First-principles data

Ca2FeRh2 [Immm]; DFT-r2SCAN; principal component of the electric field gradient at the rhodium site: -8.66 ×10²¹ V/m²; asymmetry parameter η of the Rh EFG tensor: 0.50
GaF3 [Pm-3m]; DFT-r2SCAN; principal component of the electric field gradient at the gallium site: 0.00 ×10²¹ V/m²; principal component of the electric field gradient at the fluorine site: 16.8 ×10²¹ V/m²; asymmetry parameter η of the F EFG tensor: 0.00